Calculated properties

r²SCAN-D4//ωB97X-D3(BJ) predicts that the metathesis reaction SiH(CH3)3 + SiH2Cl2 → SiCl(CH3)3 + SiH3Cl in the gas phase (remark: not checked against measurements) has an activation enthalpy at 298 K relative to the separated reactants on the singlet surface of 135.0 kJ/mol.
ωB97M(2)//PBE0-D3(BJ) predicts that the gas-phase reaction TaEtCl4 → TaHCl4 + C2H4 (remark: not checked against measurements; the saddle lies below the separated products) has an enthalpy of activation, ΔH‡, at T = 298 K for one step of 102.2 kJ/mol.
ωB97M(2)//PBE0-D3(BJ) predicts that the gas-phase reaction Hf(N(CH3)2)3Cp → HfH(N(CH3)2)2Cp + CH3NCH2 (remark: the same calculation in ωB97M-V missed its lab check on main-group barriers) has a ΔH‡ at 298 K for one step of 186.7 kJ/mol.
r²SCAN-D4//PBE0-D3(BJ) predicts that the gas-phase reaction GaH2(OMe) → GaH + MeOH (remark: not checked against measurements) has an enthalpy of activation, ΔH‡, at T = 298 K for one step of 216.8 kJ/mol.
optB88-vdW//PBE0-D3(BJ) predicts that the gas-phase reaction (CH3)2NNH2 → CH3NCH2 + NH3 (remark: the same calculation in ωB97M-V missed its lab check on main-group barriers) has a ΔH‡ at 298 K for one step of 272.7 kJ/mol.
r²SCAN-D4//ωB97X-D3(BJ) gives the gas-phase ligand substitution of HfCl4 with SiH3N(CH3)2, giving Hf(N(CH3)2)Cl3 and releasing SiH3Cl (remark: not checked against measurements) an activation enthalpy at 298 K relative to the separated reactants on the singlet surface of 25.6 kJ/mol.
ωB97M-V//ωB97X-D3(BJ) predicts that the metathesis reaction ZrCl4 + Si2H6 → ZrHCl3 + SiH3SiH2Cl in the gas phase (remark: not checked against measurements) has an activation enthalpy at 298 K relative to the separated reactants on the singlet surface of 108.9 kJ/mol.
ωB97M-V//ωB97X-D3(BJ) predicts that the bimolecular gas-phase addition step H2O + MoO2Cl2 → MoO(OH)2Cl2 (remark: not checked against measurements) has an activation enthalpy at 298 K relative to the separated reactants on the singlet surface of 75.7 kJ/mol.
CCSD(T)//PBE0-D3(BJ) predicts that the gas-phase reaction Al(OMe)3 → AlH(OMe)2 + HCHO (remark: not checked against measurements; the saddle lies below the separated products) has an enthalpy of activation, ΔH‡, at T = 298 K for one step of 200.9 kJ/mol.
ωB97M-V//ωB97X-D3(BJ) predicts that the gas-phase oxidative addition RhCl(PF3) + NH3 → RhH(NH2)Cl(PF3) (remark: this method missed its lab check on activation energies) has a ΔH‡ (298 K, triplet path, vs. separated reactants) of 106.6 kJ/mol.
ωB97M(2)//ωB97M-V gives the gas-phase reaction Ta(NtBu)(NEt2)3 + SiH4 → Ta(NtBu)H(NEt2)2 + SiH3(NEt2) (remark: not checked against measurements; the saddle lies below the separated products) a H_TS − ΣH(separated reactants) at 298 K, one step of 53.9 kJ/mol.
ωB97M-V//PBE0-D3(BJ) in PySCF predicts that the gas-phase reaction AlEt2Cl + HF → AlEtFCl + C2H6 (remark: not checked against measurements; the reactants first form a complex; the barrier from the reactants' complex may be much higher) has a H_TS − ΣH(separated reactants) at 298 K, one step of -22.2 kJ/mol.
r²SCAN-D4//PBE0-D3(BJ) predicts that the gas-phase reaction BCl2(NEtMe) → BHCl2 + MeN=CHMe (remark: not checked against measurements) has an enthalpy of activation, ΔH‡, at T = 298 K for one step of 230.9 kJ/mol.
PBE0-D3(BJ) predicts that the gas-phase reaction SnH3(hmds) → SnH2 + SiMe3(NHSiMe3) (hmds: bis(trimethylsilyl)amido) (remark: not checked against measurements) has an enthalpy of activation, ΔH‡, at T = 298 K for one step of 186.2 kJ/mol and a one-step activation entropy at 298 K and 1 bar of -3 J/(mol K).
CCSD(T)//PBE0-D3(BJ) gives the gas-phase reaction SiF3(NHEt) → SiHF3 + HN=CHMe (remark: not checked against measurements) an enthalpy of activation, ΔH‡, at T = 298 K for one step of 315.3 kJ/mol.
r²SCAN-D4//ωB97X-D3(BJ) gives the bimolecular gas-phase addition step Si2H6 + MoO2Br2 → MoO(SiH3O)(SiH3)Br2 (remark: not checked against measurements) an activation enthalpy at 298 K relative to the separated reactants on the singlet surface of 135.9 kJ/mol.
ωB97M-V//PBE0-D3(BJ) predicts that the gas-phase reaction Ge(tBu)4 → GeH(tBu)3 + Me2C=CH2 (remark: not checked against measurements) has an enthalpy of activation, ΔH‡, at T = 298 K for one step of 393.8 kJ/mol, a one-step free-energy barrier, ΔG‡, at T = 298 K and p = 1 bar of 381 kJ/mol, a one-step free-energy barrier, ΔG‡, at T = 500 K and p = 1 bar of 374 kJ/mol and a one-step free-energy barrier, ΔG‡, at T = 700 K and p = 1 bar of 369 kJ/mol.
CCSD(T)//PBE0-D3(BJ) predicts that the gas-phase reaction Ba(OEt)2 → Ba(OH)(OEt) + C2H4 (remark: not checked against measurements) has an enthalpy of activation, ΔH‡, at T = 298 K for one step of 249.0 kJ/mol.
ωB97M(2)//PBE0-D3(BJ) gives the gas-phase reaction Zr(NEt2)4 → Zr(NHEt)(NEt2)3 + C2H4 (remark: not checked against measurements) an enthalpy of activation, ΔH‡, at T = 298 K for one step of 262.1 kJ/mol.
ωB97M(2)//PBE0-D3(BJ) gives the gas-phase reaction Al(N(CH3)2)2Cp → AlH(N(CH3)2)Cp + CH3NCH2 (remark: the same calculation in ωB97M-V missed its lab check on main-group barriers) a ΔH‡ at 298 K for one step of 180.0 kJ/mol.
PBE0-D3(BJ) gives the gas-phase reaction Zr(tBu)4 → ZrH(tBu)3 + Me2C=CH2 (remark: not checked against measurements) an enthalpy of activation, ΔH‡, at T = 298 K for one step of 144.4 kJ/mol and a one-step activation entropy at 298 K and 1 bar of -5 J/(mol K).
PBE0-D3(BJ) predicts that the gas-phase reaction Zn(iPr)2 → ZnH(iPr) + propene (remark: not checked against measurements) has an enthalpy of activation, ΔH‡, at T = 298 K for one step of 180.5 kJ/mol and a one-step activation entropy at 298 K and 1 bar of -2 J/(mol K).
CCSD(T)//ωB97M-V predicts that the gas-phase reaction ScCl3 + H2O → ScCl2(OH) + HCl (remark: not checked against measurements; the saddle lies below the separated products; the reactants first form a complex; a lower saddle may have been missed; the barrier from the reactants' complex may be much higher) has a H_TS − ΣH(separated reactants) at 298 K, one step of -35.9 kJ/mol.
ωB97M(2)//PBE0-D3(BJ) predicts that the gas-phase reaction CoHF → Co + HF (remark: not checked against measurements) has an enthalpy of activation, ΔH‡, at T = 298 K for one step of 223.2 kJ/mol.